Task: estimate the GGA-PBEsol result for monoclinic CoCu<sub>2</sub>Al<sub>3</sub> (#12).
Answer: mean distance from Co to its 8 nearest neighbours 2.505 Å and mean distance from Cu to its 8 nearest neighbours 2.523 Å